Simulation summary

Compound, Case, Theory, Remark, std dev of initial-state ΔBE(Ga 1s) over atomic sites [eV], Most negative initial-state Ga 1s XPS chemical shift from the mean binding energy [eV], Maximum initial-state Ga 1s binding-energy shift relative to the mean over these atoms [eV]
a-InGaZnO4, "24 Ga atoms, melt-quench model no. 1, without defects", r2SCAN meta-GGA, not checked against measurements; a learned potential made the glass, 0.20, -0.43, 0.43